Calculated properties

- YRh3 [P63/mmc], (20-23) surface: DFT-r2SCAN surface energy per unit area 2.02 J m-2
- HgMgSc2 (111) [Fm-3m, #225]: r²SCAN+rVV10 (remark: perhaps lowered by a distortion) surface energy per unit area 1.41 J m-2
- Al2BiSb [P-4m2], (112) surface: r²SCAN+rVV10 surface energy per unit area 0.67 J m-2
- Zr3GeSi (201) [Cmmm, #65]: DFT-r2SCAN surface energy per unit area 2.05 J m-2
- MnIr2 [Immm], (101) surface: DFT-r2SCAN surface energy per unit area 2.10 J m-2
- iron trialuminide (111) [P42/mnm, #136], nonmagnetic calculation: DFT-r2SCAN surface energy per unit area 1.86 J m-2
- FeMn3Ge2 (100) [Amm2, #38]: DFT-r2SCAN surface energy per unit area 1.15 J m-2
- Ta3HfSi2 (010) [Fmm2, #42]: DFT-r2SCAN surface energy per unit area 2.92 J m-2
- IrNiZr (21-30) [P63/mmc, #194], nonmagnetic calculation: DFT-r2SCAN surface energy per unit area 2.23 J m-2
- HgCu2SiSe2S2 (100) [C2, #5]: DFT-r2SCAN (remark: may be polar) surface energy per unit area 0.70 J m-2
- Zr4N (01-12) [P-3m1, #164]: DFT-r2SCAN surface energy per unit area 1.68 J m-2
- lithium zirconium nitride (0001) [P-3m1, #164]: DFT-r2SCAN surface energy per unit area 0.54 J m-2
- Tl8S3Cl2 (100) [C2/m, #12]: r²SCAN+rVV10 surface energy per unit area 0.25 J m-2
- Ru4U2Y3 (001) [C2/m, #12]: DFT-r2SCAN surface energy per unit area 1.37 J m-2
- YCrB2O6 (10-14) [R-3, #148]: r²SCAN+U surface energy per unit area 1.04 J m-2
- Ta5NaRb4O15 (001) [Pm, #6]: DFT-r2SCAN (remark: may be polar) surface energy per unit area 0.92 J m-2
- Bi12AlO20 [I23], (210) surface: r²SCAN+rVV10 surface energy per unit area 0.77 J m-2
- Ti2SiC (10-11) [P63/mmc, #194]: DFT-r2SCAN surface energy per unit area 2.26 J m-2
- Al2Pt7Y (112) [I4/mmm, #139]: r²SCAN+rVV10 surface energy per unit area 2.17 J m-2
- InIr2Sr2 (11-1) [C2/c, #15]: DFT-r2SCAN surface energy per unit area 0.83 J m-2
- CaSi6N8 (110) [Imm2, #44]: DFT-r2SCAN surface energy per unit area 1.79 J m-2
- Cu2InGaS4 [I-4], (110) surface: DFT-r2SCAN surface energy per unit area 0.66 J m-2
- ThRhCd2 [Cmcm], (041) surface: DFT-r2SCAN surface energy per unit area 1.30 J m-2
- Sr2IrO5 [Pnma], (001) surface: DFT-r2SCAN surface energy per unit area 0.68 J m-2